According to binary-encounter-Bethe (BEB) theory on G0W0 levels//ωB97X-D3(BJ), gaseous SnF4 (name: tin tetrafluoride) (remark: not checked against measurements) has a ⟨σ_ion v⟩ for Maxwellian electrons at kT_e = 2 eV of 1.4e-17 m³/s, a ⟨σ_ion v⟩ for Maxwellian electrons at kT_e = 3 eV of 2.9e-16 m³/s, a ⟨σ_ion v⟩ for Maxwellian electrons at kT_e = 5 eV of 3.6e-15 m³/s and a ⟨σ_ion v⟩ for Maxwellian electrons at kT_e = 10 eV of 3.1e-14 m³/s.
According to binary-encounter-Bethe (BEB) theory on G0W0 levels//ωB97X-D3(BJ), gaseous Ge(OEt)2 (name: diethoxogermanium) (remark: not checked against measurements) has a ⟨σ_ion v⟩ for Maxwellian electrons at kT_e = 2 eV of 3.9e-16 m³/s, a ⟨σ_ion v⟩ for Maxwellian electrons at kT_e = 3 eV of 3.4e-15 m³/s, a ⟨σ_ion v⟩ for Maxwellian electrons at kT_e = 5 eV of 2.3e-14 m³/s and a ⟨σ_ion v⟩ for Maxwellian electrons at kT_e = 10 eV of 1.3e-13 m³/s.
According to binary-encounter-Bethe (BEB) theory on Hartree-Fock orbitals with an ωB97M-V threshold, gaseous WCl5(NEt2) (name: pentachloro(diethylamido)tungsten) (remark: not checked against measurements) has a ⟨σ_ion v⟩ for Maxwellian electrons at kT_e = 2 eV of 4.7e-16 m³/s, a ⟨σ_ion v⟩ for Maxwellian electrons at kT_e = 3 eV of 4.6e-15 m³/s, a ⟨σ_ion v⟩ for Maxwellian electrons at kT_e = 5 eV of 3.4e-14 m³/s and a ⟨σ_ion v⟩ for Maxwellian electrons at kT_e = 10 eV of 2e-13 m³/s.
At the binary-encounter-Bethe (BEB) theory on G0W0 levels//ωB97X-D3(BJ) level, gaseous Ir(EtCp)(CO)2 (name: dicarbonyl(ethylcyclopentadienyl)iridium) (remark: not checked against measurements) shows a ⟨σ_ion v⟩ for Maxwellian electrons at kT_e = 2 eV of 1.3e-15 m³/s, a ⟨σ_ion v⟩ for Maxwellian electrons at kT_e = 3 eV of 8.2e-15 m³/s, a ⟨σ_ion v⟩ for Maxwellian electrons at kT_e = 5 eV of 4.5e-14 m³/s and a ⟨σ_ion v⟩ for Maxwellian electrons at kT_e = 10 eV of 2.2e-13 m³/s.
At the binary-encounter-Bethe (BEB) theory on Hartree-Fock orbitals with an ωB97M-V threshold level, gaseous SiH(OMe)3 (name: trimethoxysilane) (remark: not checked against measurements) shows a ⟨σ_ion v⟩ for Maxwellian electrons at kT_e = 2 eV of 1.5e-16 m³/s and a ⟨σ_ion v⟩ for Maxwellian electrons at kT_e = 3 eV of 1.6e-15 m³/s.
At the binary-encounter-Bethe (BEB) theory on G0W0 levels//ωB97X-D3(BJ) level, gaseous Ge(OEt)3 (name: triethoxogermanium) (remark: not checked against measurements) shows a ⟨σ_ion v⟩ for Maxwellian electrons at kT_e = 2 eV of 5.2e-16 m³/s, a ⟨σ_ion v⟩ for Maxwellian electrons at kT_e = 3 eV of 4.5e-15 m³/s, a ⟨σ_ion v⟩ for Maxwellian electrons at kT_e = 5 eV of 3.1e-14 m³/s and a ⟨σ_ion v⟩ for Maxwellian electrons at kT_e = 10 eV of 1.7e-13 m³/s.
At the binary-encounter-Bethe (BEB) theory on G0W0 levels//ωB97X-D3(BJ) level, gaseous SiH3I (name: iodosilane) (remark: not checked against measurements) shows a ⟨σ_ion v⟩ for Maxwellian electrons at kT_e = 2 eV of 4.1e-16 m³/s, a ⟨σ_ion v⟩ for Maxwellian electrons at kT_e = 3 eV of 3.2e-15 m³/s, a ⟨σ_ion v⟩ for Maxwellian electrons at kT_e = 5 eV of 1.9e-14 m³/s and a ⟨σ_ion v⟩ for Maxwellian electrons at kT_e = 10 eV of 8.7e-14 m³/s.
At the binary-encounter-Bethe (BEB) theory on G0W0 levels//ωB97X-D3(BJ) level, gaseous Ta(CF3)F4 (name: tetrafluoro(trifluoromethyl)tantalum) (remark: not checked against measurements) shows a ⟨σ_ion v⟩ for Maxwellian electrons at kT_e = 2 eV of 3.5e-17 m³/s, a ⟨σ_ion v⟩ for Maxwellian electrons at kT_e = 3 eV of 5.6e-16 m³/s, a ⟨σ_ion v⟩ for Maxwellian electrons at kT_e = 5 eV of 6.4e-15 m³/s and a ⟨σ_ion v⟩ for Maxwellian electrons at kT_e = 10 eV of 5.2e-14 m³/s.
According to binary-encounter-Bethe (BEB) theory on G0W0 levels//ωB97X-D3(BJ), gaseous InEt3 (name: triethylindium) (remark: not checked against measurements) has a ⟨σ_ion v⟩ for Maxwellian electrons at kT_e = 2 eV of 7.9e-16 m³/s, a ⟨σ_ion v⟩ for Maxwellian electrons at kT_e = 3 eV of 5.7e-15 m³/s, a ⟨σ_ion v⟩ for Maxwellian electrons at kT_e = 5 eV of 3.4e-14 m³/s and a ⟨σ_ion v⟩ for Maxwellian electrons at kT_e = 10 eV of 1.7e-13 m³/s.
According to binary-encounter-Bethe (BEB) theory on G0W0 levels//ωB97X-D3(BJ), gaseous CrS3 (name: chromium trisulfide) (remark: not checked against measurements; spin-contaminated) has a ⟨σ_ion v⟩ for Maxwellian electrons at kT_e = 2 eV of 5.6e-16 m³/s, a ⟨σ_ion v⟩ for Maxwellian electrons at kT_e = 3 eV of 4.4e-15 m³/s, a ⟨σ_ion v⟩ for Maxwellian electrons at kT_e = 5 eV of 2.6e-14 m³/s and a ⟨σ_ion v⟩ for Maxwellian electrons at kT_e = 10 eV of 1.2e-13 m³/s.
At the binary-encounter-Bethe (BEB) theory on G0W0 levels//ωB97X-D3(BJ) level, gaseous Al(SH)3 (name: tris(sulfanyl)aluminium) (remark: not checked against measurements) shows a ⟨σ_ion v⟩ for Maxwellian electrons at kT_e = 2 eV of 5.1e-16 m³/s, a ⟨σ_ion v⟩ for Maxwellian electrons at kT_e = 3 eV of 4.2e-15 m³/s, a ⟨σ_ion v⟩ for Maxwellian electrons at kT_e = 5 eV of 2.6e-14 m³/s and a ⟨σ_ion v⟩ for Maxwellian electrons at kT_e = 10 eV of 1.3e-13 m³/s.
At the binary-encounter-Bethe (BEB) theory on Hartree-Fock orbitals with an ωB97M-V threshold level, gaseous WMe3 (name: trimethyltungsten) (remark: not checked against measurements) shows a ⟨σ_ion v⟩ for Maxwellian electrons at kT_e = 2 eV of 9.3e-16 m³/s and a ⟨σ_ion v⟩ for Maxwellian electrons at kT_e = 3 eV of 5.3e-15 m³/s.
According to binary-encounter-Bethe (BEB) theory on G0W0 levels//ωB97X-D3(BJ), gaseous SeF2 (name: selenium difluoride) (remark: not checked against measurements) has a ⟨σ_ion v⟩ for Maxwellian electrons at kT_e = 2 eV of 1.2e-16 m³/s, a ⟨σ_ion v⟩ for Maxwellian electrons at kT_e = 3 eV of 9.5e-16 m³/s, a ⟨σ_ion v⟩ for Maxwellian electrons at kT_e = 5 eV of 6.2e-15 m³/s and a ⟨σ_ion v⟩ for Maxwellian electrons at kT_e = 10 eV of 3.5e-14 m³/s.
At the binary-encounter-Bethe (BEB) theory on G0W0 levels//ωB97X-D3(BJ) level, gaseous GaHFCl (name: chlorofluorohydridogallium) (remark: not checked against measurements) shows a ⟨σ_ion v⟩ for Maxwellian electrons at kT_e = 2 eV of 8.2e-17 m³/s, a ⟨σ_ion v⟩ for Maxwellian electrons at kT_e = 3 eV of 9.3e-16 m³/s, a ⟨σ_ion v⟩ for Maxwellian electrons at kT_e = 5 eV of 7.5e-15 m³/s and a ⟨σ_ion v⟩ for Maxwellian electrons at kT_e = 10 eV of 4.5e-14 m³/s.
According to binary-encounter-Bethe (BEB) theory on G0W0 levels//ωB97X-D3(BJ), gaseous GeO(OH) (name: hydroxooxogermanium) (remark: not checked against measurements) has a ⟨σ_ion v⟩ for Maxwellian electrons at kT_e = 2 eV of 1.2e-16 m³/s, a ⟨σ_ion v⟩ for Maxwellian electrons at kT_e = 3 eV of 1.1e-15 m³/s, a ⟨σ_ion v⟩ for Maxwellian electrons at kT_e = 5 eV of 8e-15 m³/s and a ⟨σ_ion v⟩ for Maxwellian electrons at kT_e = 10 eV of 4.4e-14 m³/s.
According to binary-encounter-Bethe (BEB) theory on G0W0 levels//ωB97X-D3(BJ), gaseous BMe(NEtMe) (name: (ethylmethylamido)(methyl)boron) (remark: not checked against measurements) has a ⟨σ_ion v⟩ for Maxwellian electrons at kT_e = 2 eV of 6.8e-16 m³/s, a ⟨σ_ion v⟩ for Maxwellian electrons at kT_e = 3 eV of 4.2e-15 m³/s, a ⟨σ_ion v⟩ for Maxwellian electrons at kT_e = 5 eV of 2.4e-14 m³/s and a ⟨σ_ion v⟩ for Maxwellian electrons at kT_e = 10 eV of 1.2e-13 m³/s.
According to binary-encounter-Bethe (BEB) theory on G0W0 levels//ωB97X-D3(BJ), gaseous Mo(cod)(CO)2 (name: dicarbonyl(1,5-cyclooctadiene)molybdenum) (remark: not checked against measurements) has a ⟨σ_ion v⟩ for Maxwellian electrons at kT_e = 2 eV of 2.4e-15 m³/s, a ⟨σ_ion v⟩ for Maxwellian electrons at kT_e = 3 eV of 1.3e-14 m³/s, a ⟨σ_ion v⟩ for Maxwellian electrons at kT_e = 5 eV of 6.2e-14 m³/s and a ⟨σ_ion v⟩ for Maxwellian electrons at kT_e = 10 eV of 2.7e-13 m³/s.
According to binary-encounter-Bethe (BEB) theory on G0W0 levels//ωB97X-D3(BJ), gaseous ZnH2 (name: zinc dihydride) (remark: not checked against measurements) has a ⟨σ_ion v⟩ for Maxwellian electrons at kT_e = 2 eV of 1.1e-16 m³/s, a ⟨σ_ion v⟩ for Maxwellian electrons at kT_e = 3 eV of 9.4e-16 m³/s, a ⟨σ_ion v⟩ for Maxwellian electrons at kT_e = 5 eV of 6.1e-15 m³/s and a ⟨σ_ion v⟩ for Maxwellian electrons at kT_e = 10 eV of 3e-14 m³/s.
At the binary-encounter-Bethe (BEB) theory on G0W0 levels//ωB97X-D3(BJ) level, gaseous La(SH)2 (name: bis(sulfanyl)lanthanum) (remark: not checked against measurements) shows a ⟨σ_ion v⟩ for Maxwellian electrons at kT_e = 2 eV of 2.7e-15 m³/s, a ⟨σ_ion v⟩ for Maxwellian electrons at kT_e = 3 eV of 1.2e-14 m³/s, a ⟨σ_ion v⟩ for Maxwellian electrons at kT_e = 5 eV of 4.9e-14 m³/s and a ⟨σ_ion v⟩ for Maxwellian electrons at kT_e = 10 eV of 1.7e-13 m³/s.
According to binary-encounter-Bethe (BEB) theory on Hartree-Fock orbitals with an ωB97M-V threshold, gaseous Zr(OMe)3(OSiMe3) (name: trimethoxo(trimethylsiloxo)zirconium) (remark: not checked against measurements) has a ⟨σ_ion v⟩ for Maxwellian electrons at kT_e = 2 eV of 4.9e-16 m³/s, a ⟨σ_ion v⟩ for Maxwellian electrons at kT_e = 3 eV of 4.4e-15 m³/s, a ⟨σ_ion v⟩ for Maxwellian electrons at kT_e = 5 eV of 3.2e-14 m³/s and a ⟨σ_ion v⟩ for Maxwellian electrons at kT_e = 10 eV of 1.8e-13 m³/s.
At the binary-encounter-Bethe (BEB) theory on Hartree-Fock orbitals with an ωB97M-V threshold level, gaseous In(NHMe) (name: (methylamido)indium) (remark: not checked against measurements) shows a ⟨σ_ion v⟩ for Maxwellian electrons at kT_e = 2 eV of 9.1e-16 m³/s and a ⟨σ_ion v⟩ for Maxwellian electrons at kT_e = 3 eV of 4.9e-15 m³/s.
At the binary-encounter-Bethe (BEB) theory on G0W0 levels//ωB97X-D3(BJ) level, gaseous Zn(nPr) (name: propylzinc) (remark: not checked against measurements) shows a ⟨σ_ion v⟩ for Maxwellian electrons at kT_e = 2 eV of 7.4e-16 m³/s, a ⟨σ_ion v⟩ for Maxwellian electrons at kT_e = 3 eV of 4.1e-15 m³/s, a ⟨σ_ion v⟩ for Maxwellian electrons at kT_e = 5 eV of 2.1e-14 m³/s and a ⟨σ_ion v⟩ for Maxwellian electrons at kT_e = 10 eV of 9.4e-14 m³/s.
According to binary-encounter-Bethe (BEB) theory on G0W0 levels//ωB97X-D3(BJ), gaseous ZrCp(NMe2)2 (name: (cyclopentadienyl)bis(dimethylamido)zirconium) (remark: not checked against measurements) has a ⟨σ_ion v⟩ for Maxwellian electrons at kT_e = 2 eV of 3.1e-15 m³/s, a ⟨σ_ion v⟩ for Maxwellian electrons at kT_e = 3 eV of 1.5e-14 m³/s, a ⟨σ_ion v⟩ for Maxwellian electrons at kT_e = 5 eV of 6.8e-14 m³/s and a ⟨σ_ion v⟩ for Maxwellian electrons at kT_e = 10 eV of 2.9e-13 m³/s.
According to binary-encounter-Bethe (BEB) theory on Hartree-Fock orbitals with an ωB97M-V threshold, gaseous Ir(NO) (name: nitrosyliridium) (remark: not checked against measurements; its ionization threshold is unsure) has a ⟨σ_ion v⟩ for Maxwellian electrons at kT_e = 2 eV of 9.2e-16 m³/s, a ⟨σ_ion v⟩ for Maxwellian electrons at kT_e = 3 eV of 5.1e-15 m³/s, a ⟨σ_ion v⟩ for Maxwellian electrons at kT_e = 5 eV of 2.4e-14 m³/s and a ⟨σ_ion v⟩ for Maxwellian electrons at kT_e = 10 eV of 9.3e-14 m³/s.
At the binary-encounter-Bethe (BEB) theory on G0W0 levels//ωB97X-D3(BJ) level, gaseous TaH2F2 (name: difluorodihydridotantalum) (remark: not checked against measurements) shows a ⟨σ_ion v⟩ for Maxwellian electrons at kT_e = 2 eV of 2.7e-16 m³/s, a ⟨σ_ion v⟩ for Maxwellian electrons at kT_e = 3 eV of 1.8e-15 m³/s, a ⟨σ_ion v⟩ for Maxwellian electrons at kT_e = 5 eV of 1.1e-14 m³/s and a ⟨σ_ion v⟩ for Maxwellian electrons at kT_e = 10 eV of 5.4e-14 m³/s.
At the binary-encounter-Bethe (BEB) theory on G0W0 levels//ωB97X-D3(BJ) level, gaseous HfClBr (name: bromochlorohafnium) (remark: not checked against measurements; spin-contaminated) shows a ⟨σ_ion v⟩ for Maxwellian electrons at kT_e = 2 eV of 8.6e-16 m³/s, a ⟨σ_ion v⟩ for Maxwellian electrons at kT_e = 3 eV of 5.3e-15 m³/s, a ⟨σ_ion v⟩ for Maxwellian electrons at kT_e = 5 eV of 2.7e-14 m³/s and a ⟨σ_ion v⟩ for Maxwellian electrons at kT_e = 10 eV of 1.1e-13 m³/s.
According to binary-encounter-Bethe (BEB) theory on G0W0 levels//ωB97X-D3(BJ), gaseous PH(CF3) (name: hydrido(trifluoromethyl)phosphorus) (remark: not checked against measurements) has a ⟨σ_ion v⟩ for Maxwellian electrons at kT_e = 2 eV of 1e-16 m³/s, a ⟨σ_ion v⟩ for Maxwellian electrons at kT_e = 3 eV of 9.8e-16 m³/s, a ⟨σ_ion v⟩ for Maxwellian electrons at kT_e = 5 eV of 7.5e-15 m³/s and a ⟨σ_ion v⟩ for Maxwellian electrons at kT_e = 10 eV of 4.6e-14 m³/s.
According to binary-encounter-Bethe (BEB) theory on G0W0 levels//ωB97X-D3(BJ), gaseous VEt3(OH) (name: triethyl(hydroxo)vanadium) (remark: not checked against measurements) has a ⟨σ_ion v⟩ for Maxwellian electrons at kT_e = 2 eV of 7.4e-16 m³/s, a ⟨σ_ion v⟩ for Maxwellian electrons at kT_e = 3 eV of 5.6e-15 m³/s, a ⟨σ_ion v⟩ for Maxwellian electrons at kT_e = 5 eV of 3.5e-14 m³/s and a ⟨σ_ion v⟩ for Maxwellian electrons at kT_e = 10 eV of 1.8e-13 m³/s.
According to binary-encounter-Bethe (BEB) theory on G0W0 levels//ωB97X-D3(BJ), gaseous (CH2SiCl2)2 (name: 1,1,3,3-tetrachloro-1,3-disilacyclobutane) (remark: not checked against measurements) has a ⟨σ_ion v⟩ for Maxwellian electrons at kT_e = 2 eV of 4.1e-16 m³/s, a ⟨σ_ion v⟩ for Maxwellian electrons at kT_e = 3 eV of 4.1e-15 m³/s, a ⟨σ_ion v⟩ for Maxwellian electrons at kT_e = 5 eV of 3.1e-14 m³/s and a ⟨σ_ion v⟩ for Maxwellian electrons at kT_e = 10 eV of 1.7e-13 m³/s.
According to binary-encounter-Bethe (BEB) theory on G0W0 levels//ωB97X-D3(BJ), gaseous Se(OiPr)2 (name: diisopropoxoselenium) (remark: not checked against measurements) has a ⟨σ_ion v⟩ for Maxwellian electrons at kT_e = 2 eV of 6.5e-16 m³/s, a ⟨σ_ion v⟩ for Maxwellian electrons at kT_e = 3 eV of 5e-15 m³/s, a ⟨σ_ion v⟩ for Maxwellian electrons at kT_e = 5 eV of 3.2e-14 m³/s and a ⟨σ_ion v⟩ for Maxwellian electrons at kT_e = 10 eV of 1.7e-13 m³/s.
According to binary-encounter-Bethe (BEB) theory on G0W0 levels//ωB97X-D3(BJ), gaseous LaCl2(NMe2) (name: dichloro(dimethylamido)lanthanum) (remark: not checked against measurements) has a ⟨σ_ion v⟩ for Maxwellian electrons at kT_e = 2 eV of 7.3e-16 m³/s, a ⟨σ_ion v⟩ for Maxwellian electrons at kT_e = 3 eV of 5.5e-15 m³/s, a ⟨σ_ion v⟩ for Maxwellian electrons at kT_e = 5 eV of 3.4e-14 m³/s and a ⟨σ_ion v⟩ for Maxwellian electrons at kT_e = 10 eV of 1.6e-13 m³/s.
According to binary-encounter-Bethe (BEB) theory on G0W0 levels//ωB97X-D3(BJ), gaseous RuOF (name: fluorooxoruthenium) (remark: not checked against measurements; a ground state's spin is unsure) has a ⟨σ_ion v⟩ for Maxwellian electrons at kT_e = 2 eV of 2.4e-16 m³/s, a ⟨σ_ion v⟩ for Maxwellian electrons at kT_e = 3 eV of 1.8e-15 m³/s, a ⟨σ_ion v⟩ for Maxwellian electrons at kT_e = 5 eV of 1.1e-14 m³/s and a ⟨σ_ion v⟩ for Maxwellian electrons at kT_e = 10 eV of 5.4e-14 m³/s.